## Sr2VSnS6 (space group P-3m1)
PBE results
density of states within about 0.2 eV of the Fermi level: 0.337 states/eV per atom
spin polarisation near the Fermi level: 94.66 %
largest spin moment on one atom: 1.072 μB